First-principles data

At the r2SCAN level, a neutral In interstitial in La2IrIn8 (P4/mmm) (33-atom cell) shows a density of states within about 0.4 eV of the Fermi level of 0.379 states/eV per atom.

At the PBEsol level, Pd₅YMgP₂ (P4/mmm) shows a density of states within about 0.4 eV of the Fermi level of 0.274 states/eV per atom.